[DFT (r2SCAN)] ordered CdSe0.25Te0.75 (space group No. 123): density = 6.995 g/cm³, mean distance to the nearest neighbour = 2.918 Å, lattice constant a = 4.243 Å, lattice constant c = 12.02 Å, mean distance from the Cd site to its 6 nearest neighbours = 3.002 Å
[DFT-PBE] ordered ZnSe0.75S0.25 (space group No. 221): density = 5.888 g/cm³, mean distance to the nearest neighbour = 2.654 Å, lattice constant a = 5.309 Å, mean distance from the Zn site to its 6 nearest neighbours = 2.654 Å
[DFT (r2SCAN)] Zn4SSeTe2 (space group P-42m): density = 5.282 g/cm³, mean distance to the nearest neighbour = 2.460 Å, lattice constant a = 5.832 Å, lattice constant c = 5.801 Å, mean distance from the Zn site to its 4 nearest neighbours = 2.524 Å
[DFT-PBEsol] Al1 In1 N4 Sc2 (space group No. 123): density = 5.424 g/cm³, mean distance to the nearest neighbour = 2.218 Å, lattice constant a = 4.437 Å, lattice constant c = 4.475 Å, mean distance from the Al site to its 6 nearest neighbours = 2.225 Å